Calculated properties

According to RPA@r²SCAN, MoRh (P4/mmm) has a relative total energy (Pmma phase taken as zero) of 33.70 meV atom⁻¹.
According to MEAM (force field), VPt (Pm3̄m) has a relative total energy (Pmma phase taken as zero) of 189.2 meV atom⁻¹.